{"compound": "Rh2SnY", "space_group": "P63/mmc", "system": "In_Sn, substitution level 1/8", "method": "PET-OMAD-S (machine-learned potential)", "substitution energy E_sub [eV]": 0.63}
{"compound": "AuBaGe", "space_group": "P63/mmc", "system": "Zn_Au, substitution level 1/8", "method": "optB88-vdW", "remark": "doubtful: it includes the strain energy of another functional's geometry", "substitution energy E_sub [eV]": 0.35}
{"compound": "Al2Ga2P3Sb", "space_group": "Pm", "system": "Se_Sb, substitution level 1/4", "method": "WC", "remark": "doubtful: it includes the strain energy of another functional's geometry", "substitution energy E_sub [eV]": -0.30}
{"compound": "CrMo2N2Ta", "space_group": "P4mm", "system": "Pb_Ta, substitution level 1/4", "method": "PET-OMat-S (machine-learned potential)", "substitution energy E_sub [eV]": 6.03}